First-principles data

compound & case & method & remark & initial-state contribution to the Zn 1s binding energy shift from the average over Zn atoms in the defect-free film [eV] & defect-induced initial-state shift in the Zn 1s binding energy of the same atom [eV] \\
\hline
amorphous InGaZnO4 (a-InGaZnO4) & Zn atom (bonded to 3 O; to 5 O without the defect; 1.78 Å from the defect) at an O vacancy (charge 0; the missing O was bonded to 1 Ga and 2 Zn; nearest metals Zn at 1.6 Å, Ga at 1.7 Å, Zn at 1.8 Å, Zn at 2.7 Å and Zn at 3.3 Å) & r2SCAN meta-GGA & not checked against measurements; a learned potential made the glass; with the core hole its sign may differ & 0.78 & 0.91 \\